DFT results

Within DFT (PBEsol), Al1 Co1 in R-3m is found to have a near-Fermi-level density of states (DOS, window half-width ≈ 0.2 eV) of 0.933 states/eV per atom, a ⟨vF⟩ of 3.366 10⁵ m/s, a spin polarization near EF of -24.02 %, a maximum atom-resolved spin moment of 0.619 μ_B and an energy difference ΔE with respect to the P213 phase of 199.0 meV/atom. Co1 Cr1 Mn2 in Fm-3m was studied in DFT (PBEsol) (remark: doubtful), where its near-Fermi-level density of states (DOS, window half-width ≈ 0.2 eV) equals 0.388 states/eV per atom, its ⟨vF⟩ equals 3.208 10⁵ m/s, its spin polarization near EF equals 30.53 %, its isotropic shear modulus μ (Hill approximation) equals 114.7 GPa, its Young's modulus E in the Hill approximation equals 288.1 GPa and its c11 equals 321.9 GPa.